Computed values

crystal & case & functional & remark & result \\
\hline
a-Ga$_{2}$O$_{3}$ & O atom (bonded to 4 Ga; 3.70 Å from the defect) at an O vacancy (charge +2; the missing O was bonded to 3 Ga; nearest metals Ga at 1.9 Å, Ga at 2.4 Å, Ga at 2.7 Å, Ga at 3.0 Å and Ga at 3.2 Å) & HSE06 on r²SCAN geometries & such values missed their lab check; a learned potential made the glass & oxygen-17 quadrupolar coupling C_Q -2.69 MHz \\
amorphous InGaZnO$_{4}$ quenched at 3 K/ps & O atom (neighbours Ga at 1.77 Å (which has 3 O), Ga at 1.83 Å (4 O), Zn at 2.08 Å (5 O); 3.12 Å from the defect) at an O vacancy (charge +2; the missing O was bonded to 1 In, 1 Ga and 1 Zn; nearest metals In at 2.1 Å, Ga at 2.4 Å, Zn at 2.7 Å, Ga at 3.6 Å and Ga at 3.7 Å) & HSE06 on r²SCAN geometries & such values missed their lab check; a learned potential made the glass; includes a lasting rearrangement of the glass & oxygen-17 quadrupolar coupling C_Q 6.15 MHz; electric-field-gradient (EFG) asymmetry η 0.65 \\
gallium zinc oxide (amorphous, 1 Ga per 1 Zn) & O atom (bonded to 1 Ga and 3 Zn; 3.12 Å from the defect) at an O vacancy holding one H (charge +1; as H on metal; the missing O was bonded to 1 Ga and 2 Zn; nearest metals Zn at 1.7 Å, Zn at 2.0 Å, Ga at 2.9 Å, Ga at 3.0 Å and Ga at 3.4 Å) & r2SCAN meta-GGA & such values missed their lab check; a learned potential made the glass & oxygen-17 quadrupolar coupling C_Q 3.14 MHz; electric-field-gradient (EFG) asymmetry η 0.67 \\
amorphous In-Ga-Zn-O (In:Ga:Zn = 3:2:1) & O atom (bonded to 2 In and 1 Ga; 3.47 Å from the defect) at an O vacancy (charge 0; the missing O was bonded to 1 In, 1 Ga and 2 Zn; nearest metals Ga at 1.7 Å, Zn at 2.0 Å, In at 2.4 Å, Zn at 2.5 Å and Ga at 3.2 Å) & HSE06 on r²SCAN geometries & such values missed their lab check; a learned potential made the glass & oxygen-17 quadrupolar coupling C_Q 3.70 MHz \\
amorphous In-Ga-Zn oxide (In:Ga:Zn = 2:3:1) & O atom (bonded to 4 In; 3.74 Å from the defect) at interstitial H (charge -1; as H on metal; nearest metals In at 1.8 Å, Zn at 1.9 Å, Ga at 2.3 Å, In at 2.6 Å and In at 3.5 Å) & HSE06 on r²SCAN geometries & such values missed their lab check; a learned potential made the glass; usually not the lowest form at this charge; includes a lasting rearrangement of the glass; the sign means little, as η is near 1 & oxygen-17 quadrupolar coupling C_Q -3.60 MHz \\
a-In$_{2}$O$_{3}$ & O atom (bonded to 4 In at 2.13 to 2.41 Å), quenched sample no. 6, free of defects & r2SCAN meta-GGA & such values missed their lab check; a learned potential made the glass & oxygen-17 quadrupolar coupling C_Q 2.67 MHz; electric-field-gradient (EFG) asymmetry η 0.59 \\
amorphous In-Ga-Zn-O (In:Ga:Zn = 2:1:3) & O atom (bonded to 3 In and 1 Zn at 2.01 to 2.27 Å), quenched sample no. 6, free of defects & HSE06 on r²SCAN geometries & such values missed their lab check; a learned potential made the glass & oxygen-17 quadrupolar coupling C_Q 2.81 MHz \\
gallium zinc oxide (amorphous, 1 Ga per 2 Zn) & O atom (bonded to 1 Ga and 3 Zn; 2.89 Å from the defect) at interstitial H (charge +1; as a hydroxyl; nearest metals Ga at 2.5 Å, Zn at 2.6 Å, Zn at 2.7 Å, Ga at 2.8 Å and Zn at 3.0 Å) & HSE06 on r²SCAN geometries & such values missed their lab check; a learned potential made the glass; includes a lasting rearrangement of the glass & oxygen-17 quadrupolar coupling C_Q 1.33 MHz \\
amorphous In-Ga-Zn-O (In:Ga:Zn = 1:4:1) & O atom (bonded to 2 In, 1 Ga and 1 Zn at 2.00 to 2.13 Å), quenched sample no. 8, free of defects & HSE06 on r²SCAN geometries & such values missed their lab check; a learned potential made the glass & oxygen-17 quadrupolar coupling C_Q 1.71 MHz \\
indium gallium oxide (amorphous, 1 In per 5 Ga) & O atom (bonded to 1 In and 2 Ga; to 2 Ga without the defect; 2.88 Å from the defect) at interstitial H (charge -1; as H on metal; nearest metals In at 1.8 Å, Ga at 2.5 Å, Ga at 2.7 Å, Ga at 2.9 Å and Ga at 3.0 Å) & HSE06 on r²SCAN geometries & such values missed their lab check; a learned potential made the glass; usually not the lowest form at this charge; the sign means little, as η is near 1 & oxygen-17 quadrupolar coupling C_Q -4.18 MHz \\
amorphous In-Ga-Zn oxide (In:Ga:Zn = 1:2:1) & O atom (bonded to 3 In at 2.07 to 2.20 Å), defect-free, quenched sample 5 & r2SCAN meta-GGA & such values missed their lab check; a learned potential made the glass & oxygen-17 quadrupolar coupling C_Q 4.59 MHz; electric-field-gradient (EFG) asymmetry η 0.85 \\
amorphous In-Ga-Zn-O (In:Ga:Zn = 4:2:3) & O atom (bonded to 1 In, 1 Ga and 1 Zn; 3.29 Å from the defect) at an O vacancy (charge 0; the missing O was bonded to 2 In and 1 Zn; nearest metals In at 1.8 Å, Zn at 2.0 Å, In at 2.1 Å, In at 3.5 Å and Ga at 3.5 Å) & LAK on r²SCAN geometries & such values missed their lab check; a learned potential made the glass; the sign means little, as η is near 1 & oxygen-17 quadrupolar coupling C_Q 4.00 MHz \\